Ni2La2O5 (P42/m, No. 84) / DFT (PBEsol) / electron effective mass m*: 1.69 m_0